Calculated properties

Crystal  Symmetry  Functional  Result
MnIrSb6  C2/m, #12  r2SCAN+rVV10  ρλ along the worst axis 48.3 ×10⁻¹⁶ Ω m²
Sr2Ca3Si4  P21/c, #14  r2SCAN  ρλ along the worst axis 65.4 ×10⁻¹⁶ Ω m²; degree of spin polarization of the current 4 %
Pt12AuIn3  P4/mmm  r2SCAN  ρλ along the worst axis 14.5 ×10⁻¹⁶ Ω m²
SnIrS4  C2/m, #12  r2SCAN+rVV10  ρλ along the worst axis 60.0 ×10⁻¹⁶ Ω m²; degree of spin polarization of the current -16 %
Ti2PdPt5  Pbam  r2SCAN  ρλ along the worst axis 45.0 ×10⁻¹⁶ Ω m²
InGeTe3  P21/m  r2SCAN+rVV10  ρλ along the worst axis 82.5 ×10⁻¹⁶ Ω m²
LaCH  C2/m, #12  r2SCAN  ρλ along the worst axis 46.2 ×10⁻¹⁶ Ω m²
Ti2N2F  I4/mmm, #139  r2SCAN  ρλ along the worst axis 20.8 ×10⁻¹⁶ Ω m²
TaVGaC  P-6m2, #187  r2SCAN  ρλ along the worst axis 61.4 ×10⁻¹⁶ Ω m²
WFe4Al5  P4/mmm  r2SCAN  ρλ along the worst axis 27.7 ×10⁻¹⁶ Ω m²
Y2Ti4Si3N3  C2/c, #15  r2SCAN  ρλ along the worst axis 35.8 ×10⁻¹⁶ Ω m²
Co2AuAl3  P4/mmm, #123  r2SCAN  ρλ along the worst axis 18.2 ×10⁻¹⁶ Ω m²; degree of spin polarization of the current 47 %
Mg4Au5Al  P4/mmm, #123  r2SCAN  ρλ along the worst axis 12.5 ×10⁻¹⁶ Ω m²
Y2MgRh4As3  P-4m2, #115  r2SCAN  ρλ along the worst axis 24.9 ×10⁻¹⁶ Ω m²
Y2AgGa3  Fmmm  r2SCAN  ρλ along the worst axis 21.2 ×10⁻¹⁶ Ω m²
GeAs  R3m, #160  r2SCAN+rVV10  ρλ along the worst axis 892 ×10⁻¹⁶ Ω m²
Ca4MgNb3N8  R-3m, #166  r2SCAN  ρλ along the worst axis 30.6 ×10⁻¹⁶ Ω m²
Sr2MgRh2  Immm, #71  r2SCAN  ρλ along the worst axis 28.2 ×10⁻¹⁶ Ω m²
AuInGa2  P21/m, #11  r2SCAN  ρλ along the worst axis 15.3 ×10⁻¹⁶ Ω m²
SrYIn  I4/mmm, #139  r2SCAN  ρλ along the worst axis 283 ×10⁻¹⁶ Ω m²
Cu3Au4Al  I4/mmm, #139  r2SCAN  ρλ along the worst axis 9.39 ×10⁻¹⁶ Ω m²
YPdZn2  Cmcm, #63  r2SCAN  ρλ along the worst axis 18.4 ×10⁻¹⁶ Ω m²
MgZr2Co2  Immm, #71  r2SCAN  ρλ along the worst axis 25.2 ×10⁻¹⁶ Ω m²
La3Y  I4/mmm  r2SCAN  ρλ along the worst axis 13.5 ×10⁻¹⁶ Ω m²